Simulation summary

DD-r2SCANH run on Ga5AlN6 (C222) finished: computed largest energy gap near the Fermi level = 3.989 eV, computed HOMO-LUMO energy gap ΔE_HL = 3.989 eV
DFT-r2SCAN run on Cr4W (I4/m, no. 87), W(Cr)^{×} defect, 25-atom cell finished: mean radial displacement of the defect's first coordination shell (positive outward) = 0.032 angstrom, maximum host-atom displacement = 0.047 angstrom
DFT-PBEsol run on CoLa4Te2 (I4/mmm, no. 139) finished: near-Fermi-level density of states (DOS, window half-width ≈ 0.2 eV) = 0.791 states/eV per atom, shear modulus (VRH average) = 24.79 GPa, VRH-averaged elastic modulus E = 65.17 GPa, elastic stiffness coefficient c11 = 100.6 GPa, elastic stiffness coefficient c12 = 40.96 GPa, elastic stiffness coefficient c13 = 31.72 GPa
DFT-HSE06 run on ordered Mg0.5Zn2.5Pd (C2/m, no. 12) finished: volume per atom = 15.4 Å³/atom